Q: What does DFT-LDA give for WZrCSi (R3m)?
A: The theoretical bandgap is 0.0 eV.

Q: What does HSE06 hybrid DFT give for NiCuAl2 (Cmme)?
A: The theoretical bandgap is 0.0 eV.

Task: estimate the MS2 result for Ga2Cd3Sr (P6/mmm).
Answer: theoretical bandgap 0.0 eV

Q: What does ωB97X give for SnAg2BaSe3Te (P1) (-3% biaxial strain in the (001) plane)?
A: The theoretical bandgap is 5.0 eV.

Q: What does HSE06 hybrid DFT give for Hf4BP3 (Pm-3m) (at 3 GPa)?
A: The theoretical bandgap is 0.0 eV.

Q: What does DFT-LDA give for Mg6Si2NF (Fm-3m) (-0.8% biaxial strain in the (111) plane)?
A: The theoretical bandgap is 0.0 eV.

Task: estimate the rVV10 result for MnGeF4 (R-3m).
Answer: theoretical bandgap 2.4 eV

Q: What does MS2 give for SbNO (I2_12_12_1) (-4.5% uniaxial strain along [001], other dimensions held)?
A: The theoretical bandgap is 1.7 eV.

Q: What does MN12-SX give for Sc2H2FBr3 (P3m1)?
A: The theoretical bandgap is 4.2 eV.

Task: estimate the HSE06 hybrid DFT result for VTiSc2O6 (R3) (remark: not the ground state).
Answer: theoretical bandgap 1.6 eV

Q: What does MVS give for CdPb4S3Se2 (I4/mmm)?
A: The theoretical bandgap is 0.7 eV.

Q: What does DFT-LDA give for In5Ni (I4/mcm) (-0.75% biaxial strain in the (001) plane)?
A: The theoretical bandgap is 0.0 eV.